Computed values

## isolated Rh adatom on Cl-passivated Si(111) with one Cl per top-layer Si atom
r2SCAN+rVV10 results
remark: this method missed its lab check on metal adatoms; may depend on the cell and k-mesh; one such structure, met by chance
adsorption energy of the atom from vacuum, after it has incorporated into or reconstructed the surface: -4.758 eV

## lone ruthenium atom on copper (111) carrying 25% of a monolayer of nitrogen
r2SCAN+rVV10 results
remark: this method missed its lab check on metal adatoms; the added element's arrangement is assumed; one such structure, met by chance
adsorption energy of the atom from vacuum, after it has incorporated into or reconstructed the surface: -7.159 eV

## single Mo adatom on Co(0001) with 0.25 ML In substituted into the top layer
RPBE results
remark: the same calculation in r2SCAN+rVV10 missed its lab check on metal adatoms; the added element's arrangement is assumed; one such structure, met by chance
adsorption energy of the atom from vacuum, after it has incorporated into or reconstructed the surface: -4.747 eV

## single N adatom supported on a MoS2 monolayer sheet
r2SCAN+rVV10 results
remark: not checked against measurements; one such structure, met by chance
adsorption energy of the atom from vacuum, after it has incorporated into or reconstructed the surface: -2.647 eV

## lone tungsten atom on ruthenium (0001) carrying 25% of a monolayer of carbon
r2SCAN+rVV10 results
remark: this method missed its lab check on metal adatoms; the added element's arrangement is assumed; one such structure, met by chance
adsorption energy of the atom from vacuum, after it has incorporated into or reconstructed the surface: -7.994 eV